compound  case  method  remark  result
Mo0.25W0.75S2 on ZrS2  -  HSE06 with r²SCAN's spin-orbit shift  -  calculated E_g(ZrS₂) 1.981 eV; calculated E_g(Mo₀.₂₅W₀.₇₅S₂) 2.048 eV
In0.25Al0.75Sb/In0.5625Al0.4375Sb on In0.5625Al0.4375Sb(001)  -  HSE06+SOC  -  electron barrier from In₀.₂₅Al₀.₇₅Sb into In₀.₅₆₂₅Al₀.₄₃₇₅Sb -0.294 eV; hole barrier from In₀.₂₅Al₀.₇₅Sb into In₀.₅₆₂₅Al₀.₄₃₇₅Sb -0.066 eV; calculated E_g(In₀.₂₅Al₀.₇₅Sb) 1.243 eV; calculated E_g(In₀.₅₆₂₅Al₀.₄₃₇₅Sb) 0.883 eV
TiSi-terminated Ti₅Si₃(0001) covered by Ir(111)  -  r²SCAN+rVV10  -  film–substrate separation 1.84 Å
Zn impurity on the Ga site at the Pt(001)/GaN(0001) interface  1.42×10¹⁴ atoms/cm²  hybrid DFT (HSE06)  the reference site may not be converged; a lone dopant may differ; an idealized interface; the same calculation in r2SCAN failed its lab check on Si and Ge  E(solute at interface) − E(solute in bulk GaN) -0.98 eV
Pm-3m SrZrO3(100) on I41/amd Mg2NF(001)  -  r²SCAN+rVV10  -  interfacial work of separation 2.53 J/m2; shortest interatomic distance across the interface 2.05 Å; interface dipole potential 0.06 eV
Al₀.₅Ga₀.₅As₀.₃₁₂₅P₀.₆₈₇₅/GaAs₀.₇₅P₀.₂₅ heterostructure, coherently strained to (001)-oriented GaAs  -  HSE06+SOC  -  electron barrier from Al₀.₅Ga₀.₅As₀.₃₁₂₅P₀.₆₈₇₅ into GaAs₀.₇₅P₀.₂₅ 0.099 eV; hole barrier from Al₀.₅Ga₀.₅As₀.₃₁₂₅P₀.₆₈₇₅ into GaAs₀.₇₅P₀.₂₅ -0.418 eV; calculated E_g(Al₀.₅Ga₀.₅As₀.₃₁₂₅P₀.₆₈₇₅) 1.825 eV; calculated E_g(GaAs₀.₇₅P₀.₂₅) 1.506 eV
TiCr₂ contact to ZnTe(110)  -  DFT (r2SCAN)  -  interface energy per unit area 0.77 J/m2
Os(0001) on Ta2C(01−12) (anti-CdI2 structure)  -  r²SCAN+rVV10  -  interfacial work of separation 4.33 J/m2; W_adh (upper limit 2 × metal surface energy) 4.33 J/m2; equilibrium contact angle 79 °; film–substrate separation 2.02 Å
HfO₂ with a crystalline Hf₃ZrN₄ metal gate, interfacial oxygen 4.5 nm⁻²  -  DFT (r2SCAN)  a learned potential made the glass; this method failed its lab check  WF_eff 3.761 eV
SrGa₄(103) [I4/mmm] on top of AlInN₂(110) [Pmc2₁] [wurtzite (10-10)]  -  r²SCAN+rVV10  -  shortest interatomic distance across the interface 1.97 Å; interface dipole potential 0.15 eV
NaMgAs(001) [P4/nmm] on top of PbSe(100) [Fm3̄m]  -  r²SCAN+rVV10  -  interfacial work of separation 0.68 J/m2; shortest interatomic distance across the interface 2.75 Å; interface dipole potential -1.65 eV
C(110) [Fd3̄m] on an InP(110) [F4̄3m] substrate  -  r²SCAN+rVV10 with HSE06 band edges  -  hole barrier from C into InP 0.16 eV; electron barrier from InP into C 4.08 eV
ZnO(112̄0) covered by CuZn(110)  -  r²SCAN+rVV10  this method failed a lab check: a work of adhesion's change between two substrates  interfacial work of separation 1.28 J/m2; W_adh (upper limit 2 × metal surface energy) 1.28 J/m2; equilibrium contact angle 102 °
F_i at the TiC(111)/4H-SiC(0001) interface  3.05×10¹⁴ atoms/cm²  hybrid DFT (HSE06)  a lone dopant may differ; an idealized interface; the same calculation in r2SCAN failed its lab check on Si and Ge  dopant-induced shift of the electron Schottky barrier -0.41 eV
monolayer WTeS stacked on monolayer MgPSe₃  -  r²SCAN+rVV10 with HSE06 band edges  -  electron barrier from MgPSe₃ into WTeS -0.814 eV
MgRh contact to diamond(001)  -  DFT (r2SCAN)  -  interface energy per unit area 4.18 J/m2